First-principles data

| Formula | Symmetry | System | Method | Remark | Result |
|---|---|---|---|---|---|
| baddeleyite (zirconium dioxide) | - | Cl-on-O substitution neighboring an interstitial H atom, charge +1, spin 1/2, on the O site with 3 Zr at a mean 2.09 Å, about C1 symmetry, nucleus: O with 4 Zr at 2.14 to 2.27 Å, 2.2 Å from the atom with the most spin | hybrid DFT (HSE06) | this charge is never the stable one | Fermi contact hyperfine coupling a_iso of ¹⁷O 2.28 MHz; electron–nuclear dipolar coupling constant T for ¹⁷O (A∥ = A_iso + 2T) -2.81 MHz; ¹⁷O nuclear quadrupole coupling e²Qq/h -0.76 MHz; EFG asymmetry parameter η 0.79; net spin within the atom's Voronoi cell 0.031 electrons; net p-electron spin within the atom's projector augmented-wave sphere 0.004 electrons |
| monoclinic HfO2 | P21/c | Nb on Hf's site next to Zr on Hf's site, charge -1, spin 1, about C1 symmetry, nucleus: O with 3 Hf at 2.12 to 2.23 Å and 1 Nb at 2.22 Å, 2.22 Å from the atom with the most spin | PBEsol on HSE06 geometries | - | Fermi contact hyperfine coupling a_iso of ¹⁷O 0.87 MHz; electron–nuclear dipolar coupling constant T for ¹⁷O (A∥ = A_iso + 2T) -2.32 MHz; ¹⁷O nuclear quadrupole coupling e²Qq/h -1.10 MHz; net spin within the atom's Voronoi cell 0.062 electrons |
| alpha-aluminum oxide | R-3c, rhombohedral | Ge-on-Al substitution neighboring a N-on-O substitution, charge +1, spin 1/2, about C1 symmetry, nucleus: O with 3 Al at 1.89 to 2.01 Å and 1 Ge at 1.96 Å, 2.69 Å from the atom with the most spin | r2SCAN on HSE06 geometries | in a test radical the isotropic part was over 25% off the all-electron value | Fermi contact hyperfine coupling a_iso of ¹⁷O -3.31 MHz; electron–nuclear dipolar coupling constant T for ¹⁷O (A∥ = A_iso + 2T) -4.13 MHz |
| beta-gallium(III) oxide | - | Mg-on-Ga substitution neighboring a Mg-on-Ga substitution, charge 0, spin 1, on the Ga site with 4 O at a mean 1.84 Å and the Ga site with 6 O at a mean 2.00 Å, about C1 symmetry, nucleus: O with 2 Ga at 1.90 to 2.05 Å and 1 Mg at 1.99 Å, 3.17 Å from the atom with the most spin | hybrid DFT (HSE06) | - | Fermi contact hyperfine coupling a_iso of ¹⁷O -33.2 MHz; electron–nuclear dipolar coupling constant T for ¹⁷O (A∥ = A_iso + 2T) -54.7 MHz; ¹⁷O nuclear quadrupole coupling e²Qq/h -10.1 MHz; EFG asymmetry parameter η 0.48; net spin within the atom's Voronoi cell 0.701 electrons; Ns↑ − Ns↓ in the atom's PAW sphere 0.013 electrons |